Calculated properties

monoclinic zirconium(IV) oxide (P2_1/c), C-C pair (C_O–C_O)
functional: HSE06
remark: C_O–C_O(+6) may not be converged; a level of C_O–C_O may be missing
transition level above valence band (+6/+4): 1.72 eV
transition level below conduction band (+6/+4): 3.48 eV

ThCr2Si2-type Co2SrP2 (001), top layer half a plane of Sr, then P
functional: r2SCAN
moment within spheres of topmost atoms (Co): 0.54 μB

YP3O9 (P21/m), (100) surface, ending in O over 5 O, from the bulk band edges
functional: r2SCAN
ionization energy: 8.55 eV

Al4SnO7 (Pmn21), interstitial Sn, in the growth that favours it most
functional: r²SCAN with HSE06 band edges
remark: further charges may be stable
formation energy with Fermi level at valence band top (charge +2): -1.65 eV
formation energy with Fermi level at valence band top (charge +1): 0.28 eV
formation energy with Fermi level at valence band top (charge 0): 3.25 eV

Mg2TeS (P3m1), Al on Mg's site, site 1b at 1/3 2/3 0.44, in the growth that favours it most
functional: r²SCAN+rVV10 with HSE06 band edges
formation energy with Fermi level at valence band top (charge +1): -1.54 eV
formation energy with Fermi level at valence band top (charge 0): 0.78 eV
formation energy with Fermi level at valence band top (charge -1): 3.70 eV

cassiterite (tin(IV) oxide), vacancy-F pair (V_Sn–F_O)
functional: HSE06
remark: F_O–v_Sn(+2) can rearrange into a lower defect; the host may rearrange around F_O–v_Sn(+2); a lower state of F_O–v_Sn(+2) may be missing; the host may rearrange around F_O–v_Sn(+1); F_O–v_Sn can rearrange into a lower defect
transition level above valence band (+2/+1): 0.99 eV
transition level below conduction band (+2/+1): 1.85 eV

PbHgSr (P6_3mc), neutral missing Sr atom, Sr-rich
functional: r2SCAN
defect formation energy: 2.17 eV

tetragonal YOF (P4/nmm), (001) surface, ending in F over Y, from the bulk band edges
functional: r2SCAN
electron affinity: 5.46 eV

V2In2O7 (Cm), neutral missing O atom, site 4b at 0.23 0.33 0.21, O-rich
functional: r²SCAN+U
defect formation energy: 4.61 eV

sapphire (aluminum(III) oxide), vacancy-Zn pair (V_Al–Zn_Al)
functional: HSE06
remark: Zn_Al–v_Al(-4) may not be converged; Zn_Al–v_Al can rearrange into a lower defect; v_Al can rearrange into a lower defect
binding energy (positive if they attract) (Zn_Al(-1) + v_Al(-3) → Zn_Al–v_Al(-4)): -1.08 eV

triclinic W2La2O9 (010), top layer 2 O, then La, from the bulk band edges
functional: r2SCAN
electron affinity: 3.38 eV

Ba4PtTi2O10 (Cmce), Ti vacancy
functional: r²SCAN with HSE06 band edges
remark: further charges may be stable
unpaired electrons (charge -4): 0.00

Sb2Se3 (diantimony triselenide) (C2/m), Sb self-interstitial, in the growth that favours it most
functional: r²SCAN+rVV10 with HSE06 band edges
remark: further charges may be stable
formation energy with Fermi level in mid gap: 1.17 eV

TiZrBa2O6 (Fm-3m), neutral missing Zr atom, Zr-rich
functional: r2SCAN
unrelaxed formation energy: 18.04 eV
change of net moment: 2 μB

4H-carborundum, Be-B pair (Be_Si–B_C)
functional: HSE06
remark: B_C–Be_Si(+3) can rearrange into a lower defect; B_C–Be_Si(+2) can rearrange into a lower defect; B_C–Be_Si(+2) has rearranged away from the named sites; B_C–Be_Si can rearrange into a lower defect
transition level above valence band (+3/+2): 0.29 eV
transition level below conduction band (+3/+2): 2.85 eV

LuTlTe2 (R-3m)
functional: r²SCAN+rVV10 with HSE06 band edges
p type limit above valence band: -1.39 eV
n type limit below conduction band: 0.51 eV